1. quartz (SiO₂) (space group P3₂21, No. 154), Sn–vacancy complex (Sn_Si–Va_Si), spin-polarized, total moment 0 μB at charge state -2 and 1 μB at charge state -3: r2SCAN (remark: the same atoms are lower as another defect; it has rearranged away from the named sites; one charge is never the lowest (negative U); an unsure charge correction; this method missed its lab check) transition level above valence band (-2/-3) 5.94 eV, transition level below conduction band (-2/-3) 0.67 eV